First-principles data

According to r²SCAN, Bi10Se3 (R-3m, no. 166) (wavelength: 633, thickness: 10) has a R(633 nm) of 65 %, a −ε1/ε2 at 633 nm of 0.00, a CIE 1976 lightness (L*) of 86, an a* (redness/greenness) of -2, a CIELAB b* of -3 and a C* of 3.
At the GGA-PBEsol level, Hg2GeSiAs4 (I-4, no. 82) (wavelength: 633, thickness: 10) shows a R(633 nm) of 42 %, a −ε1/ε2 at 633 nm of 0.00, a CIE 1976 lightness (L*) of 72, an a* (redness/greenness) of -1, a CIELAB b* of -4 and a C* of 4.